Computed values

When the reaction O-H* + Mo(NtBu)2(NMe2)2 → O-Mo(NtBu)2(NMe2)* + HNMe2 (Mo(NtBu)2(NMe2)2 = bis(tert-butylimido)bis(dimethylamido)molybdenum) at a full inhibitor layer of acetic acid (bound by AcOH + OH* → C2H3O2* + H2O; 3.4 per nm²) on a-SiO2 slab with 4.1 surface OH per nm² (1.45 nm² cell) is calculated with HSE06-D3(BJ)//r2SCAN+rVV10 (remark: not checked against measurements; an unconfirmed saddle; one patch of a glass that a learned potential made; the slab has a lower form), the ΔETS (vs. separated reactants) is -0.14 eV and the activation barrier from the adsorbed state is 0.79 eV.